DFT results

the gas-phase protolysis Hf(CH3O)I3 + CH3OH → Hf(CH3O)2I2 + HI | transition-state theory with Eckart tunneling on r2SCAN-D4//ωB97X-D3(BJ) (remark: the same calculation in ωB97M-V missed its lab check on rates) | log10 of the bimolecular rate constant in cm³/(molecule·s) at 100 °C (high-pressure limit): -14.2 | log10 of the bimolecular rate constant in cm³/(molecule·s) at 200 °C (high-pressure limit): -14.1 | log10 of the bimolecular rate constant in cm³/(molecule·s) at 300 °C (high-pressure limit): -14.1 | log10 of the bimolecular rate constant in cm³/(molecule·s) at 400 °C (high-pressure limit): -14.0